| formula | symmetry | system | theory | result |
|---|---|---|---|---|
| In₃GaAs₂Sb₂ | Pmm2, No. 25 | +3% biaxial strain in the (001) plane | DFT (r2SCAN) | unit-cell parameter a 4.526 Å; b 4.547 Å; unit-cell parameter c 12.07 Å; ρ 5.400 g/cc; average nearest-neighbour interatomic distance 2.697 Å; shortest As nearest-neighbour distance 2.593 Å |
| kesterite Cu₂ZnGeS₄ | I4̄, No. 82 | - | optB88-vdW | hole eff. mass (directional harmonic avg.) 0.263 m_0; Voigt–Reuss–Hill shear modulus 31.29 GPa; Hill Young's modulus EH 82.51 GPa; elastic tensor component C11 100.8 GPa; elastic tensor component C12 63.06 GPa |
| AgCr₄MnSe₈ | F4̄3m, No. 216 | -2.4% biaxial strain in the (001) plane | DFT-PBEsol | cell volume per atom 20 Å³ per atom |
| GaB₂P₂Sb | P3m1, No. 156 | - | DFT (r2SCAN) | CBM effective mass 0.33 m_0 |